First-principles data

When a Ge atom (bonded to 5 O at 1.78 to 1.88 Å; 1.9 Å from the defect's centre; 5.0 Å into the amorphous GeO2 from the interface) at an O dangling bond (backed by one Ge) (charge -1; 4.4 Å into the amorphous GeO2 from the interface) in a stack of Ge(001)–GeO$_2$ interface model 2 is calculated with r2SCAN ΔSCF on HSE06 geometries (remark: atoms' shifts narrowly missed their lab check; one small model of the interface), the ΔE$_B$(Ge 2p) relative to the same atom in the defect-free system is -1.17 eV. When a Ge atom (bonded to 1 Si at 2.41 Å and 2 Ge at 2.45 to 2.52 Å; 2.1 Å from the defect's centre; 6.2 Å into the Si0.5Ge0.5 from the interface) at a Si vacancy (charge -1; spin moment 1 μB; 4.9 Å into the Si0.5Ge0.5 from the interface) in a stack of commensurately grown Si$_{0.5}$Ge$_{0.5}$ on the (001) surface of silicon is calculated with r2SCAN ΔSCF on HSE06 geometries (remark: atoms' shifts narrowly missed their lab check; one small model of the interface; the mean of any spin-split line), the Ge 2p CLS vs. the mean BE in the defect-free Si$_{0.5}$Ge$_{0.5}$ interior is -0.76 eV.